Calculated properties

Calculations on ZnCrO4 [Cmcm] with r2SCAN meta-GGA yield a crystallographic density D_x of 4.21 g/cm³, an E_hull (compound itself excluded from the hull) of -44 meV/atom and a cohesive energy E_c of 4.49 eV per atom.
Calculations on CdNa2SiSe4 [#82] with r2SCAN+rVV10 yield a formation enthalpy of -0.91 eV per atom.
With rev-vdW-DF2, we obtain for CsBiF4 [P21] a magnetic moment per atom of 0.00 Bohr magnetons per atom.
Calculations on Hg(NH2)Cl [Pmma] with HSE06 hybrid DFT yield a computed bandgap energy of 3.83 eV.
With r2SCAN meta-GGA, we obtain for BeHfB [#194] an average volume per atom of 11.2 A^3/atom.
Calculations on Al2O6C4 [#12] with r2SCAN+rVV10 yield a computed minimum direct energy gap of 3.50 eV.
With r2SCAN+rVV10, we obtain for gallium oxychloride (GaOCl) [#29] a lowest optical phonon frequency ω_opt(Γ) of 28 cm^-1, a highest zone-centre phonon wavenumber with the longitudinal-optical (LO) correction of 735 cm^-1 and a lowest principal static relative permittivity of 4.21.
With rev-vdW-DF2, we obtain for MoTe3SeI [#2] a crystallographic density D_x of 6.11 g/cm³ and an E_hull (compound itself excluded from the hull) of 29 meV/atom.